DFT results

When calcium osmium nitride (CaOsN₃) (Cmcm) is calculated with r²SCAN, the volume per atom is 13.7 A^3/atom.

When fergusonite NbDyO₄ is calculated with PET-OMat-S (machine-learned potential), the volume per atom is 12.7 A^3/atom.

When TcOF₄ (C2/c) is calculated with r2SCAN+rVV10, the theoretical energy gap is 0.00 eV.

When PbGe₆S₂Se₅ (C2/m) is calculated with PET-MAD-S 1.6 (machine-learned potential), the formation energy is -0.22 eV per atom.

We ran GGA-PBEsol on matlockite-type BaFBr (P4/nmm) (remark: without LO-TO splitting) and found that its highest Γ-point phonon frequency is 264 cm-1.

We ran HSE06 on Ti2CoCu (P4/mmm) (on the lattice of Ti2CoAu) and found that its theoretical energy gap is 0.00 eV.

When B2 PuS is calculated with GGA-PBEsol, the volumetric mass density is 12.09 g/cm^3, the mean nearest-neighbour (NN) spacing is 2.910 Å, the unit-cell parameter a is 3.360 Å and the average nearest-neighbor distance at the 8-coordinate S site is 2.910 Å. When PuS (face-centered cubic, Fm-3m) is measured, the density is 10.6 g/cm³.

When mercury gallium chloride (HgGaCl₄) (P1̄) (at 2 GPa) is calculated with GLLB-SC, the theoretical minimum vertical band gap is 4.394 eV.